Cu2In2SeS3 in C2, (001) surface, ending in Cu over S, from the bulk band edges
functional: r²SCAN
ionisation energy: 5.22 eV